MACE-MPA-0 (machine-learned potential) predicts that cubic Mn-Cr-Pt compound MnCr3Pt12 (Im-3m, #229) has a B0 of 246 GPa.

r2SCAN meta-GGA gives orthorhombic uranium iron sulfide UFeS3 (Cmcm, #63) (remark: doubtful: it relaxed to a cell whose proportions differ from the given one's by over 8%) a formation enthalpy of -1.30 eV per atom.

DFT (PBEsol) predicts that ZrCo2Al (Fm-3m) has an electronic DOS in a window of about ±0.2 eV centered on the Fermi energy of 0.492 states/eV per atom, an average band velocity magnitude at EF of 3.144 10⁵ m/s, a DOS spin polarization near EF of 54.41 %, a Voigt–Reuss–Hill shear modulus of 85.65 GPa, a VRH-averaged elastic modulus E of 221.3 GPa and an elastic constant C11 of 275.9 GPa.

r²SCAN+rVV10 predicts that K2CdSiTe4 (Fmm2) has a calculated VBM–CBM gap of 0.90 eV.